When Mg<sub>2</sub>Nb<sub>2</sub>O<sub>7</sub>(1 1 0) in C2/m (film thickness 5.2 Å) is calculated with HSE06, the surface energy σ is 0.75 J m-2.

When CaCuBi(0 1 0) in Pnma (film thickness 11.5 Å) is calculated with SevenNet-0 (machine-learned potential), the surface energy σ is 0.55 J m-2.

We ran r²SCAN on ScHfAu<sub>4</sub>(0 1 0) in C2/m (film thickness 5.3 Å) and found that its surface energy σ is 1.88 J m-2.

We ran r²SCAN on MnRuNiGa(1 1 0) in F-43m (film thickness 6.2 Å) and found that its surface energy σ is 2.01 J m-2.

We ran SOGGA on the (11-20) surface of Mo3RuCo2Si3 in P3m1 (7.9 Å film) (remark: doubtful: it includes the strain energy of another functional's geometry) and found that its surface energy σ is 2.51 J m-2.

We ran CHGNet 0.3.0 (machine-learned potential) on the (1 0 0) facet of GaAs (gallium(III) arsenide) in P4<sub>2</sub>/mnm (film thickness 6.9 Å) and found that its surface energy σ is 0.14 J m-2. Experiment gives GaAs (F-43m) a surface energy of 0.87 J/m² ((110) face, fracture energy, fracture experiments).

We ran MS-PBEl on Zr<sub>2</sub>TaGe<sub>2</sub>(1 0 0) in P4/mbm (film thickness 3.5 Å) (remark: doubtful: it includes the strain energy of another functional's geometry) and found that its surface energy σ is 2.39 J m-2.

When SrPt<sub>2</sub>InSb(0 1 0) in P2<sub>1</sub>/m (film thickness 4.5 Å) is calculated with r2SCAN+SOC, the surface energy σ is 0.74 J m-2.

We ran PBEsol on Fe<sub>4</sub>Pd<sub>3</sub>Ni(0 1 0) in C2/m (film thickness 4.1 Å) and found that its surface energy σ is 2.24 J m-2.

When MgVRu<sub>2</sub>(1 1 0) in P4/mmm (film thickness 6.3 Å) is calculated with PBEsol, the surface energy σ is 2.44 J m-2.

We ran HISS on Ca<sub>2</sub>AgIn(1 1 0) in Fm-3m (film thickness 10.5 Å) (remark: doubtful: it includes the strain energy of another functional's geometry) and found that its surface energy σ is 0.59 J m-2.

We ran PET-OMat-S (machine-learned potential) on Hf<sub>2</sub>IrAl<sub>3</sub>(10-10) in P6<sub>3</sub>/mmc (film thickness 4.5 Å) and found that its surface energy σ is 1.58 J m-2.